Calculated properties

According to r2SCAN+rVV10, monoclinic (P21/c) Hf0.75Zr0.25O2 with Gd on 12.5% of the cation sites and compensating vacancies on 3.12% of the O sites (stress-free, one quasi-random Hf21Zr7Gd4O62 cell) has a Bader charge of Gd (average) of 2.20 e, a Bader charge of Hf (average) of 2.71 e, a Bader charge of Zr (average) of 2.67 e and a Bader charge of O (average) of -1.36 e.

At the r2SCAN+rVV10 level, the etch step *In + *OH + HF(g) + H2O(g) → *In-F + H2O(g) + H2O(g) (HF turning OH into H2O, with H2O as the proton's relay) on hydroxylated bixbyite In2O3(111), with 3.4 bridging OH per nm² (1.78 nm² cell) (remark: not checked against measurements; includes a rearrangement after desorption) shows a product desorption energy (total for both gas molecules) of 1.98 eV.

According to rev-vdW-DF2//r2SCAN+rVV10, the etch step (*N)2SiF2 + HCl(g) → (*N)SiClF2 + *NH (HCl breaking the Si-N back bond; once the site has reacted with 1 HF) on β-Si3N4(10-10) with a mixed termination of 4.5 NH2 nm⁻² and 4.5 NH nm⁻² (1.32 nm² slab model) (remark: not checked against measurements) has a reaction energy from separated reactants to product of -0.37 eV.

According to PBEsol on HSE06 geometries, B incorporated on the Si sublattice adjacent to S incorporated on the O sublattice in α-quartz SiO2 (charge +2, spin 1/2, about C1 symmetry, nucleus: O with 2 Si at 1.59 to 1.63 Å, 3.81 Å from the atom with the most spin) has an isotropic hyperfine interaction with the oxygen-17 nucleus of -4.39 MHz, an axial component of the ¹⁷O hyperfine tensor, (A∥ − A_iso)/2 of -1.07 MHz, an oxygen-17 quadrupole coupling constant (QCC) of -5.31 MHz and an atomic spin population (Voronoi partitioning) of 0.006 electrons.

At the r2SCAN+rVV10 with HSE06 band edges level, Ta at an interstitial site in clausthalite (PbSe) (under the most favourable growth conditions for the dopant, Δμ_Ta = -0.4 eV relative to the elemental phase) (remark: a lower state may be missing; an unsure finite-size correction; not checked against measurements) shows a defect formation energy at the valence band maximum (q = +5) of 0.22 eV and a formation energy (E_F = E_g/2) of 2.02 eV.

According to HSE06 hybrid DFT, Al on Ga's site next to Ca on Ga's site in wurtzite GaN (space group P63mc) (charge 0, spin 1/2, about C1 symmetry, nucleus: Ga with 4 N at 1.92 to 1.96 Å, 1.96 Å from the atom with the most spin) (remark: the isotropic part lacks core polarization) has a smallest-magnitude principal value of the ⁶⁹Ga hyperfine tensor of -94.7 MHz, a middle principal value of A(⁶⁹Ga) by magnitude of -97.8 MHz and a ⁶⁹Ga principal hyperfine coupling constant (largest in magnitude) of -99.7 MHz.

According to r2SCAN+rVV10, Sc adatom on a free-standing 1T-HfSe2 monolayer with a nearest-neighbour Se divacancy across the layer, one vacancy in the top and one in the bottom face (remark: not checked against measurements; may not be converged; the empty opening is metastable) has a through-plane migration barrier across the sheet from the landing site of 1.40 eV.

According to DD-PBE0 on HSE06 geometries, Ge on Zr's site next to Si on Zr's site in monoclinic ZrO2 (space group P21/c) (charge -1, spin 1/2, about C1 symmetry, nucleus: O with 1 Ge at 1.85 Å and 2 Zr at 2.07 to 2.17 Å, 1.85 Å from the atom with the most spin) (remark: this charge is never the stable one) has an isotropic hyperfine interaction with the oxygen-17 nucleus of -51.7 MHz, an axial component of the ¹⁷O hyperfine tensor, (A∥ − A_iso)/2 of -14.6 MHz, an oxygen-17 quadrupole coupling constant (QCC) of -3.75 MHz and an atomic spin population (Voronoi partitioning) of 0.086 electrons.

At the rev-vdW-DF2 level, an ordered monolayer of the alcohol C10H5F17O (R-OH → RO* + ½ H2, R = 1H,1H,2H,2H-perfluorodecyl) on bare (111)-oriented iridium surface (coverage 2.62 molecules nm⁻², 1 per surface cell) (remark: not checked against measurements) shows a φ (uncoated substrate) of 5.79 eV.

According to BEEF-vdW on rev-vdW-DF2 geometries, an ordered monolayer of the phosphonic acid C11H26NO3P (R-PO(OH)2 → RPO3H* + H*, R = 11-aminoundecyl, H* on a surface anion) on rutile SnO2, clean (110) surface (remark: not checked against measurements; sensitive to the slab's thickness; a small difference, which magnifies errors; at one density or more, not every molecule is bonded to the surface; at one density or more, a proton has passed between the heads, so the equation gives their average form) has a reaction energy ΔE_r per molecule inserted into the monolayer (from 3.11 to 4.66 molecules/nm², negative if downhill) of -1.5 eV.

According to RPBE//rev-vdW-DF2, SiH3SiH2 adsorbed on Rh(111) precovered with 1.3 hfac per nm² (1.57 nm² cell, hfac: hexafluoroacetylacetonate) (remark: the same calculation in rev-vdW-DF2 missed its lab check on clean surfaces) has a formation energy referenced to gas-phase SiH4 and H2 of -1.65 eV.

According to PBEsol on HSE06 geometries, F on O's site next to N on O's site in θ-Al2O3 (space group C2/m) (charge +1, spin 1/2, on the O site with 3 Al at a mean 1.83 Å and the O site with 3 Al at a mean 1.79 Å, about C1 symmetry, nucleus: Al with 3 O at 1.75 to 1.79 Å and 1 N at 1.84 Å, 1.84 Å from the atom with the most spin) (remark: the isotropic part lacks core polarization) has an a_iso(²⁷Al) of -29.2 MHz and an axial part b of the aluminum-27 hyperfine interaction (A∥ = A_iso + 2b) of 0.81 MHz.

At the HSE06 hybrid DFT level, an O vacancy with 2 N in place of 2 O beside it near the interface of orthorhombic HfO2(100) on amorphous SiO2 (at a depth of 0.3 Å in orthorhombic HfO2, measured from interface 1) (remark: one site in one model) shows a total spin magnetic moment (q = +2) of 0.00 Bohr magnetons.

According to r2SCAN meta-GGA, an In atom (bonded to 6 O; 3.77 Å from the defect) at an O vacancy (charge +2; the missing O was bonded to 2 In and 1 Ga; nearest metals Ga at 2.0 Å, In at 2.3 Å, In at 2.5 Å, Ga at 2.7 Å and In at 3.0 Å) in amorphous In-Ga oxide (In:Ga = 2:1) (remark: not checked against measurements; a learned potential made the glass; without the cell's charged background, about 0.2 eV higher per unit of positive charge; with the core hole its sign may differ) has an In 1s binding energy shift in the initial-state approximation, relative to the In mean in the pristine film of 0.14 eV and a change in the atom's initial-state In 1s binding energy on introducing the defect of 0.14 eV.

According to HISS, an Al vacancy in rhombohedral AlLaO3 (space group R-3c, #167) (total magnetic moment 1 μB for q = -2 and 0 μB for q = -3) (remark: one charge is never the lowest (negative U); such values missed their lab check) has a vertical emission energy for radiative electron capture at charge state -2 of 3.24 eV and a Franck-Condon photoionization energy for hole release from charge -2 of 2.92 eV.

According to r2SCAN+rVV10, an N atom (bonded to 2 H and C, and to Al of the surface) of intact adsorbed EtNH2 on bare NiAl (110) substrate (adsorbed at an areal density of 1.08/nm²) has a d_N-H of 1.02 Å, a d_N-C of 1.48 Å, a N–Al bond length to the surface of 2.06 Å and a height along the surface normal, measured from the adsorbate-free slab's topmost heavy atom of 2.2 Å.

At the PBEsol ΔSCF on r2SCAN+rVV10 geometries level, a Zn atom (in C2H5Zn; bonded to C, and to Si of the surface) of the adsorbed product of the step Si-H* + ZnEt2 → Si-ZnEt* + C2H6 on Si0.5Ge0.5(100)-(2×1):H with one H per dimer atom (adsorbed at an areal density of 0.82/nm²) (remark: not checked against measurements; one random arrangement of the alloy; the product may have lower forms) shows a ΔE_B(Zn 2p3/2) relative to Zn bonded to 2 C in gas-phase DEZ of -1.40 eV.

At the r2SCAN meta-GGA level, an O atom (bonded to 3 Ga; 2.78 Å from the defect) at an O vacancy holding one H (charge +1; as H on metal; the missing O was bonded to 3 Ga; nearest metals Ga at 1.7 Å, Ga at 1.8 Å, Ga at 2.6 Å, Ga at 3.3 Å and Ga at 3.4 Å) in amorphous GaZnO_x (Ga/Zn = 5/1) (remark: not checked against measurements; a learned potential made the glass; includes a lasting rearrangement of the glass; without the cell's charged background, about 0.2 eV higher per unit of positive charge; with the core hole its sign may differ) shows an O 1s binding energy shift in the initial-state approximation, relative to the O mean in the pristine film of 0.78 eV and a change in the atom's initial-state O 1s binding energy on introducing the defect of 0.25 eV.

According to r2SCAN meta-GGA, a Si antisite on the C site adjacent to a C vacancy in 4H-SiC (hexagonal and quasi-cubic C sites, net spin 1 μB at charge +1 and 0 μB at charge 0, metastable configuration at charge +1) (remark: such energies were too low in their lab check) has a vertical emission energy for radiative electron capture at charge state +1 of 1.10 eV, a vertical photoionisation energy for electron release from charge state 0 of 2.13 eV, a vertical PL energy, valence band hole captured by the defect at q = 0 of 0.48 eV and a Franck-Condon photoionization energy for hole release from charge +1 of 1.51 eV.

According to r2SCAN+rVV10, the reaction ZrH* + 3 F* → ZrHF3(g) at the added Zr atom (originally bonded to 6 F) on β-ZrF4(100) bearing one additional ZrF4 unit (A = 1.54 nm² per surface cell) (remark: not checked against measurements) has an energy cost of releasing the etch product from the surface into the gas phase of 1.99 eV.

At the r2SCAN meta-GGA level, an O atom (bonded to 2 In and 1 Ga at 1.79 to 2.15 Å) in amorphous InGaO_x (In/Ga = 1/2) (defect-free quenched configuration #8) (remark: such values missed their lab check; a learned potential made the glass) shows a C_Q(¹⁷O) of 4.79 MHz and an electric-field-gradient (EFG) asymmetry η of 0.54.

At the optB88-vdW//rev-vdW-DF2 level, the reaction Ru(C6H6)(tmm)* → Ru(CH2C(CH)CH2)(C6H6)* + H* on Ru(0001) precovered with 10.1 H per nm² (1.59 nm² cell, tmm: trimethylenemethane) (remark: the same calculation in rev-vdW-DF2 missed its lab check on clean surfaces' barriers; the search may have missed a lower arrangement of the layer; any barrier to entering the layer is left out) shows an E_TS − E(gas-phase reactant) of -0.78 eV.

According to r2SCAN ΔSCF on HSE06 geometries, an O atom (bonded to 2 Ga at 1.78 to 1.95 Å and 1 Al at 1.94 Å; 3.9 Å from the defect's centre; 0.8 Å into the amorphous InGaZnO4 from the interface) at an O vacancy with added 2 H (charge +2; 1.7 Å into the amorphous InGaZnO4 from the interface) in a stack of amorphous Al2O3 on an amorphous InGaZnO4 substrate (remark: atoms' shifts narrowly missed their lab check; one small model of the interface) has a ΔBE(O 1s) vs. the interior mean of defect-free amorphous InGaZnO4 of 0.66 eV.

According to HSE06 hybrid DFT, W incorporated on the Ge sublattice in rutile GeO2 (space group P42/mnm, #136) (total magnetic moment 0 μB for q = +2 and 1 μB for q = +1) (remark: such energies were too low in their lab check) has a vertical emission energy for radiative electron capture at charge state +2 of 1.39 eV, a vertical photoionisation energy for electron release from charge state +1 of 3.13 eV, a vertical PL energy, valence band hole captured by the defect at q = +1 of 0.64 eV and a Franck-Condon photoionization energy for hole release from charge +2 of 2.39 eV.

According to r2SCAN meta-GGA, an O atom (of a hydroxyl; neighbours Zn at 1.99 Å (which has 4 O), Zn at 1.99 Å (3 O), Zn at 2.25 Å (4 O); H at 0.993 Å; 0.99 Å from the defect) at an O vacancy holding two H (charge +2; as one H on metal and a hydroxyl; the missing O was bonded to 4 Zn; nearest metals Zn at 1.9 Å, Zn at 1.9 Å, Zn at 2.1 Å, Zn at 3.2 Å and Zn at 3.4 Å) in amorphous In-Zn oxide (In:Zn = 1:3) (remark: such values missed their lab check; a learned potential made the glass; the sign means little, as η is near 1) has a C_Q(¹⁷O) of -4.48 MHz and an electric-field-gradient (EFG) asymmetry η of 0.92.

According to r2SCAN meta-GGA, a pair of substitutional arsenic (replacing silicon) and interstitial hydrogen atoms in orthorhombic NiSi (space group Pnma, #62) (MnP-type structure, 96-site supercell, separation 2.15 Å, 2 shared host neighbours, H with 3 Ni and 1 Si neighbours) (remark: not checked against measurements) has a binding energy (positive for attraction) of -0.113 eV.

At the r2SCAN meta-GGA level, an O atom (bonded to 2 Ga and 1 Zn; 3.63 Å from the defect) at an O vacancy holding one H (charge -1; as H on metal; the missing O was bonded to 3 Ga; nearest metals Ga at 1.7 Å, Ga at 1.8 Å, Ga at 2.2 Å, Zn at 2.9 Å and Ga at 3.1 Å) in amorphous GaZnO_x (Ga/Zn = 2/1) (remark: not checked against measurements; a learned potential made the glass; metals trap two of the electrons; without the cell's charged background, about 0.2 eV higher per unit of positive charge; with the core hole its sign may differ) shows an O 1s binding energy shift in the initial-state approximation, relative to the O mean in the pristine film of 0.06 eV and a change in the atom's initial-state O 1s binding energy on introducing the defect of 0.04 eV.

At the r2SCAN+rVV10 level, the reaction Hf-N + H2 → Hf-H + H-N of one molecule with one Hf-N bond in amorphous Hf2Si2O5N2 network (via the lowest-energy TS located among the bonds studied) (remark: barely checked against measurements; a learned potential made the glass; probably about 0.2 eV too low, to judge by coupled cluster on molecules; the search is unsure in glasses with a metal; not counting bonds whose product is barely a minimum; the attacked bond doesn't fully break) shows an activation energy relative to the molecule's lowest-energy state next to the bond of 0.42 eV.

According to r2SCAN on HSE06 geometries, Ca incorporated on the Y sublattice adjacent to Si incorporated on the Y sublattice in cubic Y2O3 (charge -1, spin 1/2, on the Y site with 6 O at a mean 2.28 Å and the Y site with 6 O at a mean 2.28 Å, about C1 symmetry, nucleus: O with 4 Y at 2.23 to 2.30 Å, 4.25 Å from the atom with the most spin) (remark: this charge is never the stable one; in a test radical the isotropic part was over 25% off the all-electron value) has an isotropic hyperfine interaction with the oxygen-17 nucleus of -19.6 MHz and an axial component of the ¹⁷O hyperfine tensor, (A∥ − A_iso)/2 of -3.98 MHz.

According to TASK on r2SCAN geometries, beryllium-doped cubic BN (space group F-43m), 6.25% B-site substitution, 5.3×10²¹ cm⁻³ (regularly spaced neutral dopants, constrained to the pristine r2SCAN cell, no SO coupling) (remark: not checked against measurements) has a ratio of doped to pristine band group velocity at the Fermi level, with supercell folding corrected for of 0.93, a spectral weight of the unfolded band at the Fermi surface of 85 %, a beryllium admixture in the band at the Fermi energy of 3.5 % and a band weight on replaced host atom (undoped, at FS) of 1.0 %.

According to PBE0-D3(BJ)/SMD//B3LYP-D4, Si–Si bond rupture in aqueous medium with HF2⁻ as the etching species (silicon represented by the cluster SiH2(SiH3)–SiH3) (microsolvated by 4 extra waters, 1 mol/L etchant, associative route) (remark: this method missed its lab check) has a complexation free energy at 25 °C (reactant complex minus separated reactants) of 30.4 kJ/mol, a free energy of TS1 with respect to the isolated reactants at 25 °C (Si–F formation with 2 H transfers) of 62.8 kJ/mol, a ΔG(INT) vs. separated reactants (adduct, 25 °C) of 59.3 kJ/mol, a TS2 free energy relative to the sum of the isolated reactants (Si-Si breaking, transfer of 2 H, T = 25 °C) of 109.2 kJ/mol and a ΔG of the product complex vs. separated reactants (25 °C) of -32.5 kJ/mol.

According to HISS, vanadium incorporated on the La sublattice in A-type La2O3 (total magnetic moment 0 μB for q = +2 and 1 μB for q = +1) (remark: the host also self-traps holes; such values missed their lab check) has an emission linewidth at 0 K for hole capture by the +1 charge state of 0.56 eV.